## amorphous SiO2 with 4.1 OH per nm², reaction O-[C3H9Si]* + HfCp2Me2 → O-Hf(C5H5)2Me* + [C3H9Si]Me (HfCp2Me2 = bis(cyclopentadienyl)dimethylhafnium) at a full inhibitor layer of (dimethylamino)trimethylsilane (bound by SiMe3(NMe2) + H* → SiC3H9* + C2H7N; 2.8 per nm²), less one molecule per cell,, 1.45 nm² cell
rev-vdW-DF2//r²SCAN+rVV10 results
remark: not checked against measurements; one patch of a glass that a learned potential made; the slab has a lower form
energy change of reaction from isolated reactants to adsorbed products: 0.04 eV

## dissociation of TiFCl2⁻ into TiCl2 and F⁻ in the gas phase
ωB97M-V//ωB97X-D3(BJ) results
remark: not checked against measurements
ΔE of dissociation at 0 K: 4.48 eV

## gas-phase reaction SeFCl → SeCl + F
a collision-limit estimate on r²SCAN-D4//PBE0-D3(BJ) results
remark: not checked against measurements
upper limit of log10 k∞ (k∞ in s⁻¹) at 200 °C: -20.3
upper limit of log10 k∞ (k∞ in s⁻¹) at 300 °C: -13.9
upper limit of log10 k∞ (k∞ in s⁻¹) at 400 °C: -9.5

## In_6 supported on Si(100)(2×1)-H, two H per dimer (one on each dimer atom), lowest form found, unreacted with the surface
HSE06+D3(BJ)//r²SCAN+rVV10 results
remark: the same calculation in r2SCAN+rVV10 missed its lab check; a larger cell may hold a lower, longer shape; rests on an intact structure that is metastable against reacting with the surface; the program warned about an electronic state
energy gain per atom on clustering of isolated adatoms (positive if clustering is favorable): 0.49 eV